Within HSE06, the (001) surface of Ir6NiGa5 (space group Immm) (6.4 Å film) is found to have a net moment of 0.13 μB per atom.
Within optPBE-vdW, a neutral missing Co atom (VCo) in YMnCo4 (space group F-43m, cubic) (24-atom cell) is found to have a density of states within about 0.4 eV of the Fermi level of 1.083 states/eV per atom, a spin polarisation near the Fermi level of -59.34 % and a largest spin moment on one atom of 3.667 μB.
Within MACE-MPA-0 (machine-learned potential), the (100) surface plane of ScNiC2 (space group P4/nmm, tetragonal) (5.0 Å film) is found to have a surface energy of 1.81 J/m².
Within r²SCAN+SOC, the (100) surface plane of TiPtAuCu (space group I-4m2, tetragonal) (9.7 Å film) (remark: doubtful: it includes the strain energy of another functional's geometry) is found to have a surface energy of 1.94 J/m².
Ag2Nb2SeS5 (space group Cm, monoclinic) was studied in r2SCAN (remark: doubtful: the result may have an error that comes from the set-up or the analysis), where its mean distance from Se to its 3 nearest neighbours equals 2.695 Å and its mean distance from S to its 3 nearest neighbours equals 2.539 Å.
Within r²SCAN+D3(BJ), Sn3S3Se2Te (space group Cm, monoclinic) is found to have an energy of formation of -0.43 eV per atom.
Within r2SCAN, the (001) surface plane of Pd8Al (space group I4/mmm, tetragonal) (5.8 Å film) is found to have a density of states within about 0.2 eV of the Fermi level of 1.171 states/eV per atom.
The (11-20) surface plane of MgScCu2Ga2 (space group P-3m1, trigonal) (10.6 Å film) was studied in PBEsol, where its work function equals 4.23 eV.
Within r²SCAN+D3(BJ), SbSeCl (space group P6_3mc, hexagonal) is found to have a volume of 28.1 Å³ per atom.
Within LDA, a Ga dopant on a C site (GaC) in NaHCN2 (space group Pbcm, orthorhombic) (1 in 8) (remark: doubtful: it includes the strain energy of another functional's geometry) is found to have a substitution energy of 3.84 eV.
An Al dopant on a Ga site (AlGa) in CoGaSn (space group F-43m, cubic) (1 in 8) was studied in r2SCAN, where its substitution energy equals -0.30 eV.
Within PBE0, a Pd dopant on a Zn site (PdZn) in zinc metagermanate (ZnGeO3) (space group Pnma, orthorhombic) (1 in 8) is found to have a calculated widest gap near the Fermi level of 3.432 eV, a calculated gap between filled and empty levels of 3.432 eV, a net spin moment of the cell of 2 μB and a largest spin moment on one atom of 1.373 μB.